Calculated properties

Pb4SnS4Se (I4mm), (100) surface, 6.4 Å film by PET-MAD-S 1.6 (machine-learned potential) -> surface energy per unit area 0.50 J/m²
orthorhombic Pb5S3Se2 (Imm2), (100) face, slab thickness = 4.3 Å by GGA-PBE -> surface energy per unit area 0.17 J/m²
CoPtNi (P2/m), (001) surface, 19.2 Å film by EAM (force field) -> surface energy per unit area 2.56 J/m²
NaH (Fm-3m), (110) surface, 8.5 Å film by revPBE -> surface energy per unit area 0.39 J/m²
tetragonal ZrGeTe (P4/nmm), (100) face, slab thickness = 15.5 Å by WC (remark: doubtful: it includes the strain energy of another functional's geometry) -> surface energy per unit area 1.33 J/m²
rhombohedral MgSiN2 (R3m), (11-20) face, slab thickness = 7.7 Å by GGA-PBEsol -> surface energy per unit area 1.12 J/m²
monoclinic Sb2AsS2 (C2/m), (110) face, slab thickness = 7.3 Å by r²SCAN (remark: doubtful: it includes the strain energy of another functional's geometry) -> surface energy per unit area 0.29 J/m²
AlBN2 (P3m1), (11-20) surface, 5.7 Å film by GGA-PBEsol -> surface energy per unit area 0.86 J/m²